ordered Ge0.5Si0.5C in R3m, no. 160, in the SnSiC2 lattice by SevenNet-0 (machine-learned potential) (remark: without LO-TO splitting) → ω_max(Γ) 670 cm⁻¹
Mn-Pd compound MnPd2 in Pnma, no. 62, under uniaxial strain of +1.5% in the [001] direction by LAK → electronic DOS in a window of about ±0.4 eV centered on the Fermi energy 0.358 states/eV per atom, highest spin magnetic moment among all atomic sites 4.126 Bohr magnetons [experiment: unstrained MnPd2 (orthorhombic, Pnma): ordered moment = 4 μB (powder, for Mn, sample with 32 at% Mn, neutron diffraction)]
Al-Co compound AlCo3 in P-6m2, no. 187, in the FeCo3 lattice by PBE → mean distance to the closest neighbouring atom 2.477 Å, avg. NN distance at the Al site (12 neighbors) 2.519 Å
sodium silicide (NaSi5) in P-42_1m, no. 113 by PET-OMat-S (machine-learned potential) → mean atomic volume 18 A^3/atom
tantalum vanadium molybdenum oxide (TaVMoO8) in Cm, no. 8, -4.5% biaxial strain parallel to (100) by r2SCAN → mean atomic volume 13 A^3/atom
cobalt nickel silicide (CoNiSi4) in P4/mmm, no. 123, under uniaxial strain of -2% in the [001] direction by PET-OMat-S (machine-learned potential) → mean atomic volume 13 A^3/atom
Gd-Cu-Sn compound GdCu2Sn2 in P4/nmm, no. 129 by PBE+U → net spin moment 0.0 μB/atom
Ir2Au2Ga3Al3 in Pm by PBE → electronic DOS in a window of about ±0.2 eV centered on the Fermi energy 0.208 states/eV per atom